Simulation summary

monoclinic Y2O3 (C2/m), +0.75% uniaxial strain along [100] by r²SCAN → calculated bandgap 4.6 eV [lab value: unstrained Y2O3 (Ia-3): band gap 5.6 eV (approximate)]
MoAs (P63/mmc) by LDA → calculated bandgap 0.0 eV
Hf3SSe2Te3 (P3m1), -4.5% isotropic strain within the (0001) plane by r²SCAN → calculated bandgap 0.0 eV
antiperovskite Sr3PbO, -2% isotropic strain within the (110) plane by GGA-PBEsol → calculated bandgap 0.0 eV
PbGe5P6 (Cm) by HSE06+D3(BJ) → calculated bandgap 0.0 eV
Cu2As (Fm-3m), at the lattice parameters of Rh2As by GAM → calculated bandgap 0.0 eV
KLiZnO2 (P3m1) by HSE → calculated bandgap 3.5 eV
WTi2S2Se4 (Cm) by MS0 → calculated bandgap 0.0 eV
VCrNi8 (P4/m) by mBEEF → calculated bandgap 0.0 eV
AlSnTe3 (P-31m), -2% isotropic strain within the (0001) plane by HSE → calculated bandgap 1.2 eV
Mg3Zn3S2Se4 (Cm), uniaxial [010] strain of +1% by revPBE0 → calculated bandgap 3.8 eV
ordered NaMg0.5Hg0.5F3 (R3), uniaxial ε_[1-100] = +1%, ε_⊥ = 0 by evGW0@r2SCAN → calculated bandgap 7.1 eV
Au3BiTe4 (C2/m), on the lattice of Ag3BiTe4 by HISS → calculated bandgap 0.0 eV
NbIn3 (I4/mmm) by HSE → calculated bandgap 0.0 eV
SbNS2Cl6 (Immm), at 1 gigapascals by HISS → calculated bandgap 3.2 eV
Ti4WCu3 (P4/mmm), at the lattice parameters of Ti4WZn3 by GGA-PBEsol → calculated bandgap 0.0 eV
Nb2Pt (I4/mcm), +1.6% biaxial (001) strain at constant perpendicular cell length by HISS+SOC → calculated bandgap 0.0 eV [lab value: unstrained Nb2Pt (P42/mnm): band gap 0 eV (a metal, no gap)]
InGaAl2N4 (R3m), -2.4% biaxial strain in the (0001) plane by PBE0 → calculated bandgap 2.8 eV
GaSe (Pnnm) by evGW0@PBEsol → calculated bandgap 2.1 eV [lab value: GaSe (phase not stated): band gap 2.0 eV (approximate value)]
Nb5Pb (Cmmm) by OFR2 → calculated bandgap 0.0 eV
Ga2NP (P3m1), at the lattice parameters of Ga2NAs by SOGGA11 → calculated bandgap 0.0 eV
ordered In0.25Ga0.75P0.75As0.25 (Amm2), uniaxial [001] strain of -0.5% by B1WC → calculated bandgap 1.8 eV
HfSiCSn (P3m1), at the lattice parameters of GeSiCSn by HISS → calculated bandgap 0.0 eV
wurtzite ZnS (P63mc) by WC → calculated bandgap 2.4 eV [lab value: band gap 3.91 eV (2H, 2 K, gap at Gamma)]